ZnBeGe2N4 (I-42m)
functional: HSE06
computed least direct gap: 3.62 eV

orthorhombic BaPd<sub>2</sub>In (Pmmn)
functional: LDA
energy of formation: -0.63 eV per atom